Calculations on Ge3Mo2O9 [P-1] with r2SCAN+U yield a largest atomic moment of 1.48 μB, a magnetisation of 0.00 T and a lead of parallel spins over the best other order of -347 meV per magnetic atom.
Calculations on the (101) surface of YCoAl [Pnma] with the study of a molecule's splitting in DFT (RPBE, on a path from the gas that only a learned potential relaxed) (remark: on (101)) yield a barrier to splitting gaseous N2 in RPBE of 0.00 eV.
With r2SCAN with the RPA's correction, we obtain for a neutral Ni vacancy in NiPdAl2Si2 [P-4m2] an energy of a vacancy of Ni with the RPA's correction of 1.74 eV.
Calculations on AgGa5S8 [P-4] with r2SCAN+rVV10 yield a shear modulus of 27 GPa and a Young's modulus of 68 GPa.
Calculations on chromium tantalate [I4_1md, no. 109] with PBE0 yield a net moment of 0.00 μB per atom.
Calculations on Mg3MoO6 [R-3, no. 148] with HSEsol yield a calculated band gap of 3.98 eV.
With r2SCAN+rVV10, we obtain for NbMoTe3I [C2/m] a bulk modulus of 36 GPa.
With DFT (r2SCAN), we obtain for Cd6InO8 [Fm-3m, no. 225] a volume of 13.5 Å³ per atom.
With r2SCAN+rVV10, we obtain for the (110) facet of BaBiO6TeTl [F-43m, no. 216] a surface energy of 0.78 J/m².
With r2SCAN+rVV10, we obtain for B3SSe2 [P-3m1, no. 164] a density of 4.00 g/cm³, an energy above competing phases of 36 meV/atom and a cohesive energy of 4.85 eV/atom.
With DFT (r2SCAN), we obtain for the (116) facet of CaHg2Pd9 [I4/mmm, no. 139] a surface energy of 1.15 J/m².
Calculations on the (11-20) surface of SrAl2ThO6 [R32] with DFT (r2SCAN) yield a surface energy of 1.47 J/m².
With DFT (r2SCAN), we obtain for the (101) facet of La2O5Zr [Pnma, no. 62] a surface energy of 0.88 J/m².
Calculations on the (10-13) facet of AuGeY [P6_3mc, no. 186] with DFT (r2SCAN) yield a surface energy of 1.25 J/m².
Calculations on a neutral indium vacancy defect (Vac(In)) in Cd9GeIn14S32 [R3m, no. 160] (In-rich) with DFT (r2SCAN) yield a defect formation energy of 4.36 eV.
Calculations on La4C9 [R3c] with r2SCAN+rVV10 yield a density of 5.47 g/cm³ and a cohesive energy of 6.94 eV/atom.